First-principles data

1. CoSe (R-3m), sheet, 1 layer: rVV10 DOS near EF (about ±0.2 eV) 1.005 states/eV per atom